Calculations on a neutral O-site vacancy (V_O) (3-fold site) in a sheet of MgH4ZnO4 (supercell size: 20 atoms) with rSCAN (remark: doubtful) yield an electron affinity χ of 0.77 eV.